Simulation summary

At the MACE-MPA-0 (machine-learned potential) level, orthorhombic PbHg4S5 in #44 (remark: without LO-TO splitting) shows a top optical phonon of 241 cm-1.